{"compound": "ordered PbS0.5Se0.5", "space_group": "R-3m", "method": "PBE", "relative total energy (Pmmm phase taken as zero) [meV per atom]": -5.71}